hexagonal La2O3 (space group P-3m1, No. 164), silicon dopant on a lanthanum site complexed with an yttrium dopant on a lanthanum site (Si_{La}–Y_{La}), charge 0, spin 1/2, about Cs symmetry by HSE06 (remark: this charge is never the stable one) → combined contribution of all lanthanum atoms to the net spin magnetisation 0.42 electrons, combined contribution of all oxygen atoms to the net spin magnetisation 0.45 electrons, combined contribution of all silicon atoms to the net spin magnetisation 0.00 electrons, combined contribution of all yttrium atoms to the net spin magnetisation 0.13 electrons
monoclinic ZrO2 (space group P21/c), La on Zr's site next to N on O's site, charge -1, spin 1/2, on the O site with 4 Zr at a mean 2.21 Å, about C1 symmetry by DD-PBE0 on HSE06 geometries (remark: this charge is never the stable one) → combined contribution of all lanthanum atoms to the net spin magnetisation 0.05 electrons, combined contribution of all nitrogen atoms to the net spin magnetisation 0.81 electrons, combined contribution of all oxygen atoms to the net spin magnetisation 0.15 electrons, combined contribution of all zirconium atoms to the net spin magnetisation -0.01 electrons